[HSE] lithium copper gallium sulfide LiCuGa2S4 in I-4, no. 82: ΔHf = -0.95 eV/atom
[HSE] Nb4VCN4 in P-6m2: mean atomic volume = 10.3 Å3/atom